DFT results

Within r²SCAN ΔSCF on r²SCAN+rVV10 geometries, an N atom (in a molecule with no bond to the surface; bonded to 2 H and C; accepting an H bond from O) of intact adsorbed (3-aminopropyl)triethoxysilane on a-SiO2 functionalized with OH at 4.1 groups/nm² (coverage 0.69 per nm²) (remark: not checked against measurements; one small patch, and a learned potential made the glass; the surface is metastable, as it has a lower form) is found to have a core-level N 1s binding-energy shift (relative to N bonded to 2 H and C in gaseous APTES) of 0.51 eV, an initial-state part of the N 1s shift (relative to N bonded to 2 H and C in gaseous APTES) of 1.50 eV and a final-state (screening) part of the N 1s shift (relative to N bonded to 2 H and C in gaseous APTES) of -0.99 eV.
An N atom (in C4H14N3Ti; bonded to 2 H and Ti; donating an H bond to N) of the adsorbed product of the step N-Ti(NMe2)3* + NH3 → N-Ti(NH2)(NMe2)2* + HNMe2 (earlier: Ti(NMe2)4 binds at N-H and loses NMe2 as HNMe2) on (0001)-oriented β-Si3N4 with surface concentrations of 6.0 × 10¹⁴ NH2/cm² and 6.0 × 10¹⁴ NH/cm² (coverage 0.67 per nm²) was studied in HSE06 ΔSCF on r²SCAN+rVV10 geometries (remark: not checked against measurements; the product may have lower forms), where its E_B(N 1s) − E_B(N 1s of N bonded to 3 H in gas-phase NH3) equals -3.87 eV.
Within RPBE ΔSCF on r²SCAN+rVV10 geometries, an N atom (bonded to 2 C and Zr) of intact adsorbed Zr(NMe2)4 on bare Ru(0001) (coverage 0.99 per nm²) (remark: not checked against measurements; the hole is probably overscreened in this small cell; a charge-transfer final state, so the main line may lie higher) is found to have a N 1s binding energy shift relative to N bonded to 2 C and Zr in gas-phase Zr(NMe2)4, with the work function of the adsorbate-free surface added of -0.05 eV.
An N atom (bonded to 2 C and Ti, and to Si of the surface; one of 2 alike) of intact adsorbed Ti(NMe2)4 on bare Si(100) in the p(2×2) buckled-dimer reconstruction (coverage 0.85 per nm²) was studied in PBEsol ΔSCF on r²SCAN+rVV10 geometries (remark: not checked against measurements; partly dissociated, with a bond stretched by over 18%), where its N 1s BE shift (ref. N bonded to 2 C and Ti in TDMAT gas) equals 1.27 eV.
Within r²SCAN ΔSCF on r²SCAN+rVV10 geometries, an N atom (bonded to 2 C and Hf; one of 2 alike) of intact adsorbed Hf(NEtMe)4 on clean m-HfO2(-111) (coverage 0.76 per nm²) (remark: not checked against measurements) is found to have a N 1s CLS (reference: N bound to 2 C and 1 Hf in gas-phase TEMAHf) of -0.53 eV, a N 1s BE shift due to initial-state effects, relative to N coordinated by 2 C and Hf in gas-phase TEMAH of 0.38 eV and a contribution of final-state effects to the N 1s XPS shift relative to nitrogen bonded to 2 C and Hf in gaseous tetrakis(ethylmethylamido)hafnium of -0.91 eV.